Relaxed structures from a DFT study of CdSe (P63mc); wurtzite structure, in tension along [10-10]

They can include metastable forms, forms that only their symmetry keeps from distorting, and reference structures, such as a clean host or a free molecule. Many lattices were held, and may come from another functional.

The crystal (CdSe), relaxed in r2SCAN with its tensile strain held at 1% and its other strains free:
{"group": "Cmc2_1", "cell": {"a": 4.317, "b": 7.587, "c": 7.058}, "sites": [["Cd", "4a", 0, 0.167, 0.4999], ["Se", "4a", 0, 0.1642, 0.1231]]}

The crystal (CdSe), relaxed in r2SCAN with its tensile strain held at 2.5% and its other strains free:
{"group": "Cmc2_1", "cell": {"a": 4.287, "b": 7.7, "c": 7.03}, "sites": [["Cd", "4a", 0, 0.1675, 0.5008], ["Se", "4a", 0, 0.1609, 0.1222]]}

The crystal (CdSe), relaxed in r2SCAN with its tensile strain held at 5% and its other strains free:
{"group": "Cmc2_1", "cell": {"a": 4.242, "b": 7.888, "c": 6.975}, "sites": [["Cd", "4a", 0, 0.1681, 0.5024], ["Se", "4a", 0, 0.1562, 0.1206]]}

The crystal (CdSe), relaxed in r2SCAN with its tensile strain held at 7.5% and its other strains free:
{"group": "Cmc2_1", "cell": {"a": 4.203, "b": 8.076, "c": 6.916}, "sites": [["Cd", "4a", 0, 0.1682, 0.504], ["Se", "4a", 0, 0.1526, 0.119]]}

The crystal (CdSe), relaxed in r2SCAN with its tensile strain held at 10% and its other strains free:
{"group": "Cmc2_1", "cell": {"a": 4.169, "b": 8.264, "c": 6.853}, "sites": [["Cd", "4a", 0, 0.1686, 0.5056], ["Se", "4a", 0, 0.1494, 0.1174]]}

The crystal (CdSe), relaxed in r2SCAN with its tensile strain held at 12.5% and its other strains free:
{"group": "Cmc2_1", "cell": {"a": 4.142, "b": 8.451, "c": 6.782}, "sites": [["Cd", "4a", 0, 0.17, 0.5073], ["Se", "4a", 0, 0.1462, 0.1157]]}

The crystal (CdSe), relaxed in r2SCAN with its tensile strain held at 15% and its other strains free:
{"group": "Cmc2_1", "cell": {"a": 4.119, "b": 8.639, "c": 6.705}, "sites": [["Cd", "4a", 0, 0.1716, 0.509], ["Se", "4a", 0, 0.1439, 0.114]]}

The crystal (CdSe), relaxed in r2SCAN with its tensile strain held at 17.5% and its other strains free:
{"group": "Cmc2_1", "cell": {"a": 4.104, "b": 8.827, "c": 6.629}, "sites": [["Cd", "4a", 0, 0.3252, 0.0106], ["Se", "4a", 0, 0.3589, 0.6124]]}

The crystal (CdSe), relaxed in r2SCAN with its tensile strain held at 22.5% and its other strains free:
{"group": "Cmc2_1", "cell": {"a": 4.167, "b": 9.203, "c": 6.698}, "sites": [["Cd", "4a", 0, 0.2507, 0.4824], ["Se", "4a", 0, 0.1217, 0.1406]]}

The crystal (CdSe), relaxed in r2SCAN with its tensile strain held at 21.25% and its other strains free:
{"group": "Cmc2_1", "cell": {"a": 4.112, "b": 9.109, "c": 6.574}, "sites": [["Cd", "4a", 0, 0.191, 0.5081], ["Se", "4a", 0, 0.1361, 0.1149]]}

The crystal (CdSe), relaxed in r2SCAN with its tensile strain held at 20.62% and its other strains free:
{"group": "Cmc2_1", "cell": {"a": 4.105, "b": 9.061, "c": 6.558}, "sites": [["Cd", "4a", 0, 0.1847, 0.5102], ["Se", "4a", 0, 0.1379, 0.1128]]}

The crystal (CdSe), relaxed in r2SCAN with its tensile strain held at 20% and its other strains free:
{"group": "Cmc2_1", "cell": {"a": 4.103, "b": 9.015, "c": 6.574}, "sites": [["Cd", "4a", 0, 0.1825, 0.5103], ["Se", "4a", 0, 0.1385, 0.1127]]}

The crystal (CdSe), relaxed in r2SCAN with its tensile strain held at 19.28% and its other strains free:
{"group": "Cmc2_1", "cell": {"a": 4.104, "b": 8.961, "c": 6.587}, "sites": [["Cd", "4a", 0, 0.18, 0.5105], ["Se", "4a", 0, 0.1393, 0.1125]]}

The crystal (CdSe), relaxed in PBEsol with its tensile strain held at 1% and its other strains free:
{"group": "Cmc2_1", "cell": {"a": 4.282, "b": 7.526, "c": 7.005}, "sites": [["Cd", "4a", 0, 0.167, 0.4999], ["Se", "4a", 0, 0.1643, 0.1231]]}

The crystal (CdSe), relaxed in PBEsol with its tensile strain held at 2.5% and its other strains free:
{"group": "Cmc2_1", "cell": {"a": 4.252, "b": 7.638, "c": 6.978}, "sites": [["Cd", "4a", 0, 0.1675, 0.5007], ["Se", "4a", 0, 0.1608, 0.1223]]}

The crystal (CdSe), relaxed in PBEsol with its tensile strain held at 5% and its other strains free:
{"group": "Cmc2_1", "cell": {"a": 4.206, "b": 7.824, "c": 6.927}, "sites": [["Cd", "4a", 0, 0.3314, 0.0022], ["Se", "4a", 0, 0.3444, 0.6208]]}

The crystal (CdSe), relaxed in PBEsol with its tensile strain held at 7.5% and its other strains free:
{"group": "Cmc2_1", "cell": {"a": 4.166, "b": 8.01, "c": 6.869}, "sites": [["Cd", "4a", 0, 0.1689, 0.5037], ["Se", "4a", 0, 0.1517, 0.1193]]}

The crystal (CdSe), relaxed in PBEsol with its tensile strain held at 10% and its other strains free:
{"group": "Cmc2_1", "cell": {"a": 4.132, "b": 8.197, "c": 6.806}, "sites": [["Cd", "4a", 0, 0.1697, 0.5053], ["Se", "4a", 0, 0.1483, 0.1177]]}

The crystal (CdSe), relaxed in PBEsol with its tensile strain held at 12.5% and its other strains free:
{"group": "Cmc2_1", "cell": {"a": 4.101, "b": 8.383, "c": 6.737}, "sites": [["Cd", "4a", 0, 0.3289, 0.007], ["Se", "4a", 0, 0.3551, 0.616]]}

The crystal (CdSe), relaxed in PBEsol with its tensile strain held at 15% and its other strains free:
{"group": "Cmc2_1", "cell": {"a": 4.078, "b": 8.569, "c": 6.661}, "sites": [["Cd", "4a", 0, 0.1727, 0.5086], ["Se", "4a", 0, 0.1423, 0.1144]]}

The crystal (CdSe), relaxed in PBEsol with its tensile strain held at 17.5% and its other strains free:
{"group": "Cmc2_1", "cell": {"a": 4.063, "b": 8.756, "c": 6.58}, "sites": [["Cd", "4a", 0, 0.1759, 0.5102], ["Se", "4a", 0, 0.1397, 0.1128]]}

The crystal (CdSe), relaxed in PBEsol with its tensile strain held at 22.5% and its other strains free:
{"group": "Cmc2_1", "cell": {"a": 4.128, "b": 9.128, "c": 6.565}, "sites": [["Cd", "4a", 0, 0.2533, 0.4821], ["Se", "4a", 0, 0.1164, 0.1409]]}

The crystal (CdSe), relaxed in PBEsol with its tensile strain held at 21.25% and its other strains free:
{"group": "Cmc2_1", "cell": {"a": 4.065, "b": 9.035, "c": 6.49}, "sites": [["Cd", "4a", 0, 0.1895, 0.5096], ["Se", "4a", 0, 0.1339, 0.1134]]}

The crystal (CdSe), relaxed in PBEsol with its tensile strain held at 20% and its other strains free:
{"group": "Cmc2_1", "cell": {"a": 4.058, "b": 8.942, "c": 6.513}, "sites": [["Cd", "4a", 0, 0.1833, 0.5104], ["Se", "4a", 0, 0.1358, 0.1126]]}

The crystal (CdSe), relaxed in RPBE with its tensile strain held at 1% and its other strains free:
{"group": "Cmc2_1", "cell": {"a": 4.426, "b": 7.777, "c": 7.238}, "sites": [["Cd", "4a", 0, 0.1671, 0.4999], ["Se", "4a", 0, 0.1644, 0.1231]]}

The crystal (CdSe), relaxed in RPBE with its tensile strain held at 2.5% and its other strains free:
{"group": "Cmc2_1", "cell": {"a": 4.4, "b": 7.893, "c": 7.213}, "sites": [["Cd", "4a", 0, 0.1677, 0.5006], ["Se", "4a", 0, 0.1615, 0.1224]]}

The crystal (CdSe), relaxed in RPBE with its tensile strain held at 5% and its other strains free:
{"group": "Cmc2_1", "cell": {"a": 4.359, "b": 8.085, "c": 7.168}, "sites": [["Cd", "4a", 0, 0.1685, 0.5018], ["Se", "4a", 0, 0.1573, 0.1212]]}

The crystal (CdSe), relaxed in RPBE with its tensile strain held at 7.5% and its other strains free:
{"group": "Cmc2_1", "cell": {"a": 4.324, "b": 8.278, "c": 7.115}, "sites": [["Cd", "4a", 0, 0.1701, 0.5027], ["Se", "4a", 0, 0.1534, 0.1203]]}

The crystal (CdSe), relaxed in RPBE with its tensile strain held at 10% and its other strains free:
{"group": "Cmc2_1", "cell": {"a": 4.295, "b": 8.47, "c": 7.061}, "sites": [["Cd", "4a", 0, 0.1726, 0.5037], ["Se", "4a", 0, 0.1499, 0.1193]]}

The crystal (CdSe), relaxed in RPBE with its tensile strain held at 12.5% and its other strains free:
{"group": "Cmc2_1", "cell": {"a": 4.273, "b": 8.663, "c": 7.01}, "sites": [["Cd", "4a", 0, 0.1765, 0.5041], ["Se", "4a", 0, 0.1467, 0.1189]]}

The crystal (CdSe), relaxed in RPBE with its tensile strain held at 15% and its other strains free:
{"group": "Cmc2_1", "cell": {"a": 4.264, "b": 8.855, "c": 6.975}, "sites": [["Cd", "4a", 0, 0.1859, 0.503], ["Se", "4a", 0, 0.1433, 0.12]]}

The crystal (CdSe), relaxed in RPBE with its tensile strain held at 13.75% and its other strains free:
{"group": "Cmc2_1", "cell": {"a": 4.267, "b": 8.759, "c": 6.992}, "sites": [["Cd", "4a", 0, 0.1809, 0.5036], ["Se", "4a", 0, 0.145, 0.1194]]}

The crystal (CdSe), relaxed in RPBE with its tensile strain held at 17.5% and its other strains free:
{"group": "Cmc2_1", "cell": {"a": 4.305, "b": 9.048, "c": 7.044}, "sites": [["Cd", "4a", 0, 0.2285, 0.49], ["Se", "4a", 0, 0.1354, 0.133]]}

The crystal (CdSe), relaxed in RPBE with its tensile strain held at 16.25% and its other strains free:
{"group": "Cmc2_1", "cell": {"a": 4.273, "b": 8.951, "c": 6.981}, "sites": [["Cd", "4a", 0, 0.1973, 0.5003], ["Se", "4a", 0, 0.1406, 0.1227]]}

The crystal (CdSe), relaxed in RPBE with its tensile strain held at 15.62% and its other strains free:
{"group": "Cmc2_1", "cell": {"a": 4.265, "b": 8.903, "c": 6.972}, "sites": [["Cd", "4a", 0, 0.1899, 0.5023], ["Se", "4a", 0, 0.1422, 0.1207]]}

The crystal (CdSe), relaxed in RPBE with its tensile strain held at 14.39% and its other strains free:
{"group": "Cmc2_1", "cell": {"a": 4.264, "b": 8.808, "c": 6.985}, "sites": [["Cd", "4a", 0, 0.1832, 0.5034], ["Se", "4a", 0, 0.144, 0.1196]]}
